formula  system  method  Wiberg bond order from Cu to the ligand's carbonyl O  Wiberg bond order from Cu to water
aqueous [Cu(C5H7O2)2(H2O)2]  octahedral, doublet, ligand bound by 4 carbonyl O; ligand, in any protonation state: acetylacetonate  ωB97M-V/SMD//B3LYP-D4 with no outer waters  0.21  0.05